Simulation summary

- vacancy-ordered double perovskite Cs2PdI6, Pd-site Ir (Ir(Pd)), 1 in 4: GGA-PBEsol substitutional energy 0.73 eV